Simulation summary

We ran PBEsol on HSE06 geometries on a defect pair of a Li atom occupying a Ga lattice site and a S atom occupying a N lattice site in wurtzite gallium(III) nitride (charge +1, spin 1, about Cs symmetry, nucleus: Ga with 4 N at 1.93 to 1.94 Å, 1.94 Å from the atom with the most spin, mean of 4 alike) and found that its quadrupole coupling eQVzz/h of ⁶⁹Ga is 8.03 MHz and its net spin on the atom (in its Voronoi cell) is -0.002 electrons.
When a defect pair of an Al atom occupying a Ga lattice site and a Be atom occupying a Ga lattice site in monoclinic gallium(III) oxide (charge +1, spin 1, on the Ga site with 4 O at a mean 1.84 Å and the Ga site with 6 O at a mean 2.00 Å, about C1 symmetry, nucleus: Ga with 6 O at 1.92 to 2.16 Å, 2.16 Å from the atom with the most spin) is calculated with r2SCAN on HSE06 geometries, the quadrupole coupling eQVzz/h of ⁶⁹Ga is 24.7 MHz and the net spin on the atom (in its Voronoi cell) is -0.007 electrons.
We ran r2SCAN on HSE06 geometries on a Ga atom occupying a Zr lattice site in baddeleyite (zirconium dioxide) (charge 0, spin 1/2, about C1 symmetry, nucleus: Ga with 6 O at 1.91 to 2.16 Å, part of the defect, 2.16 Å from the atom with the most spin) (remark: a lower, rearranged state exists) and found that its quadrupole coupling eQVzz/h of ⁶⁹Ga is 22.5 MHz and its net spin on the atom (in its Voronoi cell) is -0.007 electrons.